First-principles data

Formula  Symmetry  Case  Functional  Result
Sr₂TiNbO₆  I4/m, No. 87  (001)-plane biaxial strain: +3%  GGA-PBEsol  density of electronic states g(E) within roughly 0.2 eV on either side of the Fermi level 0.218 states/eV per atom; E_strain 21.51 meV per atom; ⟨σ∥⟩ (tension positive) 9.328 GPa
FePI  Pmn2₁, No. 31  uniaxial [010] strain of -2%  GW (G0W0@PBE)  calculated electronic band gap 0.66 eV
In₄Ga₂Sb₃As₃  Cm, No. 8  -  PET-MAD-S 1.6 (machine-learned potential)  atomic volume 29.6 Å³ per atom
Cu2InAlO4  P-3m1  -0.8% biaxial strain in the (0001) plane  RPBE  CBM effective mass 0.51 mₑ